{"compound": "Mn2Pt5Ge", "space_group": "Pbam", "system": "(201) surface", "method": "r²SCAN+rVV10", "surface formation energy [J/m2]": 1.8}
{"compound": "Sc2Ti2O7", "space_group": "Fd-3m", "system": "(211) surface", "method": "DFT (r2SCAN)", "remark": "perhaps lowered by a distortion", "surface formation energy [J/m2]": 1.1}
{"compound": "AgInSnSe4", "space_group": "I-4", "system": "(103) surface", "method": "r²SCAN+rVV10", "surface formation energy [J/m2]": 0.6}
{"compound": "cubic Tl₂Mn₂O₇", "space_group": "Fd3̄m", "system": "(2 1 1)-oriented surface", "method": "DFT (r2SCAN)", "surface formation energy [J/m2]": 1.3}
{"compound": "hexagonal terbium metal", "space_group": "P6₃/mmc", "system": "(101̄5)-oriented surface", "method": "r²SCAN+rVV10", "surface formation energy [J/m2]": 1.2}
{"compound": "orthorhombic Y₂Ni", "space_group": "Pnma", "system": "(0 1 0)-oriented surface, without spin polarization", "method": "DFT (r2SCAN)", "surface formation energy [J/m2]": 1.0}
{"compound": "tetragonal Pd₅GeSb", "space_group": "P4/mmm", "system": "(1 0 0)-oriented surface", "method": "DFT (r2SCAN)", "surface formation energy [J/m2]": 1.2}
{"compound": "PtCu3", "space_group": "Pm-3m", "system": "(221) surface", "method": "DFT (r2SCAN)", "surface formation energy [J/m2]": 1.8}
{"compound": "trigonal CaGe₄O₉", "space_group": "P321", "system": "(101̄0)-oriented surface", "method": "DFT (r2SCAN)", "remark": "perhaps lowered by a distortion", "surface formation energy [J/m2]": 1.0}
{"compound": "monoclinic CsSbSe₂", "space_group": "P2₁/c", "system": "(1 0 2)-oriented surface", "method": "r²SCAN+rVV10", "surface formation energy [J/m2]": 0.3}
{"compound": "W3MoSe8", "space_group": "P-6m2", "system": "(0001) surface", "method": "r²SCAN+rVV10", "surface formation energy [J/m2]": 0.2}
{"compound": "orthorhombic Mn₂Pd₅Sn", "space_group": "Pbam", "system": "(1 0 0)-oriented surface", "method": "r²SCAN+rVV10", "surface formation energy [J/m2]": 1.8}
{"compound": "tetragonal Fe₆CoSi", "space_group": "P4/mmm", "system": "(1 0 0)-oriented surface", "method": "DFT (r2SCAN)", "surface formation energy [J/m2]": 2.4}
{"compound": "rhombohedral Mn₆Fe₇", "space_group": "R3̄m", "system": "(011̄2)-oriented surface", "method": "DFT (r2SCAN)", "surface formation energy [J/m2]": 2.0}
{"compound": "hexagonal Sc₂Ni₃Be", "space_group": "P6₃/mmc", "system": "(101̄3)-oriented surface, without spin polarization", "method": "DFT (r2SCAN)", "surface formation energy [J/m2]": 1.9}
{"compound": "AgAsS2", "space_group": "R-3", "system": "(0001) surface", "method": "r²SCAN+rVV10", "surface formation energy [J/m2]": 0.4}
{"compound": "tetragonal SrIrIn₅", "space_group": "P4/mmm", "system": "(1 0 1)-oriented surface", "method": "DFT (r2SCAN)", "surface formation energy [J/m2]": 0.8}
{"compound": "tetragonal Cu₂InAlSe₄", "space_group": "I4̄", "system": "(1 1 0)-oriented surface", "method": "DFT (r2SCAN)", "surface formation energy [J/m2]": 0.9}
{"compound": "MgCdZn2Te4", "space_group": "I-4", "system": "(001) surface", "method": "r²SCAN+rVV10", "surface formation energy [J/m2]": 0.5}
{"compound": "Sr3Ga4O9", "space_group": "Cmm2", "system": "(010) surface", "method": "DFT (r2SCAN)", "surface formation energy [J/m2]": 1.4}
{"compound": "monoclinic Ag₂HgGeTeS₃", "space_group": "Cm", "system": "(0 0 1)-oriented surface", "method": "DFT (r2SCAN)", "surface formation energy [J/m2]": 0.3}
{"compound": "tetragonal tin(IV) selenide", "space_group": "I4̄2d", "system": "(1 0 1)-oriented surface", "method": "r²SCAN+rVV10", "surface formation energy [J/m2]": 0.4}
{"compound": "orthorhombic RuTa₂O₇F", "space_group": "Cmmm", "system": "(3 1 0)-oriented surface", "method": "DFT (r2SCAN)", "surface formation energy [J/m2]": 0.8}
{"compound": "monoclinic CaBi₄S₇", "space_group": "Cm", "system": "(0 0 1)-oriented surface", "method": "r²SCAN+rVV10", "surface formation energy [J/m2]": 0.3}